the L10 TiAl(101) / 7.2 Cl atoms per nm² / L10 TiAl(101) junction, listed from the bottom up, close-packed rows parallel, the two leads aligned by RPBE (remark: the same calculation in r2SCAN missed its lab check; an idealized interface; the parted faces rebuild; a lower structure may exist) → smallest work of separation among the possible fracture planes 0.46 J m-2